Computed values

- Cs2Li4AsSb [Pmm2], Pb substituting for Li (next to 1 As, 3 Li and 2 Sb), 1 in 16: SevenNet-l3i5 (machine-learned potential) energy of substitution 0.75 eV
- Au4Hf2ZrSn4 [Fmm2, No. 42], Bi substitutional on Sn (BiSn) (site 1 of 2), 1-in-12 replacement: TM (remark: doubtful: it includes the strain energy of another functional's geometry) energy of substitution 1.03 eV